Simulation summary

1. orthorhombic Al₄CoNiPt₂ in Pmmm, No. 47: PBEsol+DMFT maximum long-time d-shell magnetic moment in the paramagnetic phase 0.403 μ_B, instantaneous d-shell moment (maximum over sites) 1.353 μ_B, effective mass enhancement 1.397
2. tetragonal LaORh₂Si₂ in I4/mmm, No. 139: PBEsol+DMFT maximum long-time d-shell magnetic moment in the paramagnetic phase 0.000 μ_B, instantaneous d-shell moment (maximum over sites) 1.159 μ_B, effective mass enhancement 1.031
3. cubic FeIrTi₂ in Fm3̄m, No. 225: PBEsol+DMFT maximum long-time d-shell magnetic moment in the paramagnetic phase 0.873 μ_B, instantaneous d-shell moment (maximum over sites) 1.867 μ_B, effective mass enhancement 2.023
4. orthorhombic Co₂InNd in Pmma, No. 51: PBEsol+DMFT maximum long-time d-shell magnetic moment in the paramagnetic phase 0.644 μ_B, instantaneous d-shell moment (maximum over sites) 1.547 μ_B
5. CrMnP2 in Pmn21: PBEsol+DMFT maximum long-time d-shell magnetic moment in the paramagnetic phase 0.724 μ_B, instantaneous d-shell moment (maximum over sites) 2.007 μ_B, effective mass enhancement 1.670
6. orthorhombic Ge₂HfNi₂V in Pmm2, No. 25, 1 + 1 superlattice: PBEsol+DMFT maximum long-time d-shell magnetic moment in the paramagnetic phase 0.988 μ_B, instantaneous d-shell moment (maximum over sites) 2.209 μ_B, effective mass enhancement 1.637
7. monoclinic Br₄Cl₂K₂Nb in C2/m, No. 12: PBEsol+DMFT maximum long-time d-shell magnetic moment in the paramagnetic phase 0.940 μ_B, instantaneous d-shell moment (maximum over sites) 1.646 μ_B
8. hexagonal Mn₃Ni in P6̄m2, No. 187: PBEsol+DMFT maximum long-time d-shell magnetic moment in the paramagnetic phase 0.691 μ_B, instantaneous d-shell moment (maximum over sites) 2.166 μ_B, effective mass enhancement 1.716
9. L12 Ni₃Sn in Pm3̄m, No. 221: PBEsol+DMFT maximum long-time d-shell magnetic moment in the paramagnetic phase 0.089 μ_B, instantaneous d-shell moment (maximum over sites) 0.984 μ_B, effective mass enhancement 1.600
10. Cr2B3 in Cmcm: PBEsol+DMFT maximum long-time d-shell magnetic moment in the paramagnetic phase 0.348 μ_B, instantaneous d-shell moment (maximum over sites) 1.912 μ_B, effective mass enhancement 1.313
11. tetragonal CoTa₂ in I4/mcm, No. 140: PBEsol+DMFT maximum long-time d-shell magnetic moment in the paramagnetic phase 0.068 μ_B, instantaneous d-shell moment (maximum over sites) 1.435 μ_B, effective mass enhancement 1.076
12. MnIr3 in P63/mmc: PBEsol+DMFT (remark: not the ground state) maximum long-time d-shell magnetic moment in the paramagnetic phase 1.751 μ_B, instantaneous d-shell moment (maximum over sites) 2.674 μ_B, effective mass enhancement 2.231